Q: What does RPBE//rev-vdW-DF2 give for CH2CCHC(CH)O(ads) → CH2CCHCO(ads) + CH(ads) on mixed-terminated (Al/Ru) RuAl(110) (remark: not checked against measurements)?
A: The reaction energy with each species adsorbed separately is -0.36 eV.

Task: estimate the r2SCAN+rVV10//rev-vdW-DF2 result for the elementary step CH3CH2I* → CH2CH2I* + H* on Cl-covered Ir(111) with 7.8 preadsorbed Cl atoms per nm² (cell cross-section 1.03 nm^2) (remark: not checked against measurements; the search may have missed a lower arrangement of the layer).
Answer: reaction energy with each species adsorbed separately 1.11 eV

Task: estimate the optB88-vdW//rev-vdW-DF2 result for the surface reaction SiH3Cl_ad → SiH2Cl_ad + H_ad on Si-terminated TaSi2(10-12) in the presence of 6.5 coadsorbed I per nm² (cell cross-section 1.53 nm^2) (remark: not checked against measurements; the surface itself rearranges; an adsorbed state may be short-lived; the search may have missed a lower arrangement of the layer).
Answer: reaction energy with each species adsorbed separately 1.02 eV

Task: estimate the rev-vdW-DF2 result for the reaction Rh(EtCp)(cod)* → Rh(EtCp)* + cod* on Rh(211) (cod: 1,5-cyclooctadiene) (remark: this method puts whole depositions too far uphill; an adsorbate's ring lies on the surface, and has nearly left its metal).
Answer: reaction energy with each species adsorbed separately -1.61 eV

Q: What does PBE0-D3(BJ) on r2SCAN+rVV10 geometries give for the reaction B-N + HBr → B-Br + H-N of one molecule with one B-N bond in Si28B24N54C8H10 model of amorphous SiBCN with 8 at.% hydrogen (for a single B–N bond of 1.44 Å chosen as representative, the attacked B having 2 N and 1 C nearest neighbours and the leaving N having 1 H and 2 B, at 104° and 114° to the bond) (remark: the same calculation in r2SCAN+rVV10 missed its lab check on reaction energies; the glass is a bond-switching model; this glass's gap and easiest reactions may be those of defects; the molecule splits at another bond first)?
A: The net reaction energy E_rxn (reference: molecule in vacuum and empty glass matrix, negative values favorable) is -0.95 eV.

Task: estimate the rev-vdW-DF2 result for the reaction Ni(tmeda)Cl* → NiCl* + tmeda* on Ni/Si-terminated NiSi(010) (axes b < a < c) (tmeda: tetramethylethylenediamine) (remark: this method puts whole depositions too far uphill).
Answer: reaction energy with each species adsorbed separately -0.15 eV

Q: What does HSE06-D3(BJ)//r2SCAN+rVV10 give for the etch step (*N)2SiF2 + HF(g) + H2O(g) → (*N)SiF3 + *NH + H2O(g) (HF breaking the Si-N back bond, with H2O as the proton's relay; once the site has reacted with 1 HF) on a-Si3N4 surface model with 4.3 NH2 sites and 4.3 NH sites per nm² (Si site with initial bond lengths Si-F 1.59, 1.60 Å and Si-N 1.71, 1.73 Å, breaking the 1.71 Å bond, 1.16 nm² cell) (remark: not checked against measurements; its edge-sharing tetrahedra may be unusually reactive; one patch of a glass that a learned potential made; one site of one small amorphous model; the surface is metastable, as it has a lower form)?
A: The reaction energy from separated reactants to separated products is -0.82 eV and the relative energy of the adsorbed product state (separated reactants = 0) is -1.23 eV.

Task: estimate the r2SCAN+rVV10//rev-vdW-DF2 result for the surface reaction TiF2* + H* → TiF* + HF* on an Si/Ti-terminated C54-TiSi2(131) slab in the a < b < c axis setting (remark: this method puts whole depositions too far uphill).
Answer: reaction energy with each species adsorbed separately 2.40 eV